Simulation summary

## ordered Ge0.5Si0.5S2 (I-4, no. 82), point defect Mn_{Ge}, in the growth regime where the defect forms most readily
r2SCAN with HSE06 band edges results
formation energy with Fermi level in mid gap: 1.24 eV

## La2O2Te (I4/mmm, no. 139), point defect N_{O}, in the growth regime where the defect forms most readily
r2SCAN with HSE06 band edges results
formation energy with Fermi level at valence band top (charge 0): 1.35 eV
formation energy with Fermi level at valence band top (charge -1): 1.37 eV